DFT results

We ran DFT-r2SCAN on tetragonal Ti₂CoAl in I4/mmm and found that its calculated band gap is 0.00 eV.